First-principles data

ScInS2 in R-3m, -1% biaxial strain in the (0001) plane; SCAN0; calculated E_g (direct) 3.249 eV
CaMg5Bi4 in P-3m1; WC (remark: doubtful: the gap is so narrow that the bands may be crossed or inverted); calculated E_g (direct) 0.091 eV